Calculated properties

r²SCAN+rVV10 predicts that PdSiSe3 (C2/m) (-1% uniaxial strain along [100]) has a hole conductivity effective mass (directional harmonic mean) of 1.019 m_0.